Q: What does HSE06 on r2SCAN+rVV10 geometries give for wurtzite ZnO with uncompensated vacancies on 4.17% of the O sites (stress-free, Zn48O46 cell) (remark: this method missed its lab check)?
A: The computed E_gap (counting any defect levels) is 2.78 eV.

Q: What does hybrid DFT (HSE06) give for Pd on Ga's site in wurtzite GaN (P63mc) (net spin 3 μB at charge 0 and 2 μB at charge -1)?
A: The transition level ε(0/-) measured from the VBM is 2.02 eV and the transition level ε(0/-) measured down from the CBM is 1.19 eV.

Task: estimate the transition-state theory on HSE06-D3(BJ)//r2SCAN+rVV10 result for the reaction MoF6 → MoF5* + F* at a full inhibitor layer of acetic acid (bound by AcOH + OH* → C2H3O2* + H2O; 3.4 per nm²), less one molecule per cell, on a-SiO2 slab with 4.1 surface OH per nm² (1.45 nm² supercell, gas pressure 10 Pa) (remark: not checked against measurements; an unconfirmed saddle; one patch of a glass that a learned potential made; the product can fall back, so it assumes a further step that takes 1 s; the slab has a lower form; with estimated vibrations).
Answer: log10 of the net rate per site in s⁻¹ at 250 °C, for this reaction in the absence of competing ones -12.6, log10 of the net rate per site in s⁻¹ at 400 °C, for this reaction in the absence of competing ones -12.7 and log10 of the net rate per site in s⁻¹ at 550 °C, for this reaction in the absence of competing ones -12.8

Task: estimate the r2SCAN + a Boltzmann size-effect model result for Cu3Ti-type Cu3Sn ((110) top surface, current along [001], single crystal, fully diffuse surfaces, setting with a < b) (remark: not checked against measurements; its bulk resistivity comes from a calculation that missed its lab check).
Answer: 295 K resistivity of a square nanowire, 5 nm × 5 nm cross-section 27.0 micro-ohm cm, 295 K resistivity of a square nanowire, 10 nm × 10 nm cross-section 17.1 micro-ohm cm and 295 K resistivity of a square nanowire, 20 nm × 20 nm cross-section 12.0 micro-ohm cm

Q: What does rev-vdW-DF2//r2SCAN+rVV10 give for RuCpEt(CO)2 adsorbed on amorphous Si2N2O with 1.7 NH2, 3.4 OH and 3.4 NH per nm² (coverage 0.85 per nm², intact) (remark: not checked against measurements; one small patch, and a learned potential made the glass; the surface is metastable, as it has a lower form)?
A: The adsorption energy, defined as E(adsorbate/surface) − E(surface) − E(free adsorbate) is -0.72 eV.

Q: What does RPBE//r2SCAN+rVV10 give for the reaction N-H* + SiPh(OMe)3 → N-SiPh(OMe)2* + MeOH (first ligand exchange) on β-Si3N4 (0001) surface with NH2 and NH densities of 6.0 and 6.0 nm⁻², respectively (1.50 nm² simulation cell) (remark: r2SCAN+rVV10 missed its lab check on barriers; a higher saddle may lie on the way)?
A: The energy barrier measured from the adsorbed state is 1.71 eV, the saddle-point energy relative to the separated reactants is 2.01 eV, the E_a,rev (from adsorbed products) is 1.35 eV and the overall barrier height, largest energy difference between any state and a later, higher one, counting desorption is 2.01 eV.

Q: What does DFT (r2SCAN) give for the D023 Al3Zr(114) / 7.7 O atoms per nm² / D023 Al3Zr(114) junction (stack order bottom → top, close-packed atomic rows parallel, both electrodes aligned) (remark: this method missed its lab check; an idealized interface; the parted faces rebuild)?
A: The W_sep at the weakest cut is 1.67 J m⁻².

Task: estimate the ωB97M-V/SMD//B3LYP-D4 with no outer waters result for the aqueous conversion of [CrO2(O2)(OH)]⁻ (roughly trigonal bipyramidal, singlet, ligand bound by 2 O) to [CrO3(HO2)]⁻ (tetrahedral, singlet, ligand bound by 1 O, protonated at O) (balanced by liquid water; ligand, in any protonation state: peroxide) (remark: not checked against measurements).
Answer: standard Gibbs energy change at 25 °C 9.8 kJ/mol

Q: What does CCSD(T)//PBE0-D3(BJ) give for the gas-phase reaction Al(N(CH3)2)2(iPr-amd) → Al(N(CH3)2)2 + iPr-amd (iPr-amd: N,N'-diisopropylacetamidinate) (remark: not checked against measurements)?
A: The enthalpy change for the reaction at 298 K is 498.6 kJ/mol.

Q: What does RPBE at r2SCAN's lattice give for a pair made of an Al atom occupying a Hf lattice site and interstitial H in HfZrO4 (Pc, #7) (polar orthorhombic phase, Hf and Zr in alternate (001) planes, charge -2, C1 symmetry, local vibrational mode: the 3rd highest of 3)?
A: The harmonic frequency calculated in the 96-atom host supercell with one k-point is 1056 cm^-1.

Q: What does DFT (r2SCAN) give for layered hexagonal (held flat) GaN with In on 41.7% of the cation sites (stress-free, one quasi-random Ga28In20N48 cell) (remark: not checked against measurements)?
A: The unit-cell edge length a is 3.478 Å and the cell length c is 4.887 Å.

Task: estimate the r2SCAN on r2SCAN+rVV10 geometries result for an F atom (bonded to C; one of 2 alike) of intact adsorbed CF3COOH on bare alpha-Al2O3 (0001) (areal coverage of 0.73 per square nanometer) (remark: at best metastable, as a reacted form is lower; a bond of the surface opens).
Answer: F Bader charge (ground state) -0.64 e, Bader charge on F in the core-hole state, including the charge of the hole 0.09 e, change in adsorbate Bader electron population from the ground state to the core-hole state (overestimates electron transfer) 0.18 and spread of initial-state F 1s binding-energy shifts over like sites (maximum minus minimum) 0.18 eV

Q: What does B3LYP-D4/C-PCM give for the first transition state in the aqueous oxidation of the Si-Si bond of SiF2-Si on an edge of a ten-atom cage cut from silicon and capped with H, as on a (100) face (a cluster model of silicon) by peracetic acid (3 further explicit waters, etchant at 1 mol/L, multistep oxidation; at this point: Si-O forms and H transfer)?
A: The Si-Si bond distance (bond to the leaving group) is 2.346 Å, the unsigned wavenumber of the imaginary mode is 400 cm^-1, the d(Si–O) of the forming bond is 2.242 Å and the bond angle between the attacking and departing groups is 88 deg.

Task: estimate the rev-vdW-DF2//r2SCAN+rVV10 result for trichloro(cyclopentadienyl)hafnium adsorbed on H-terminated Si(100)-(2×1), one H per surface dimer atom (1.18 nm² periodic slab model) (remark: not checked against measurements).
Answer: non-dissociative adsorption energy (negative if bound) -0.45 eV

Q: What does HSE06 on r2SCAN geometries give for Mn_In at the (0001) I1 stacking fault in InN (P63mc, #186) (charge state -1) (remark: not checked against measurements; the charge may not stay on the guest)?
A: The dopant segregation energy at the site closest to the fault plane, taken from the side of the polar fault with the lower dopant energy, negative values meaning segregation is favored is 0.082 eV and the dopant segregation energy at the most favorable site near the fault, taken from the side of the polar fault with the lower dopant energy, negative values meaning segregation is favored is -0.008 eV.

Q: What does r2SCAN+rVV10 give for SiMe3(OH) adsorbed on bare NiSi(010), in the setting Pnma, whose b is the shortest axis (adsorbed as the whole molecule, 0.89 per square nanometre) (remark: the thin slab distorts; the surface is metastable, as it has a lower form)?
A: The net atoms-in-molecules (Bader) charge on the adsorbate is -0.14 e and the ΔΦ_ads is -1.13 eV.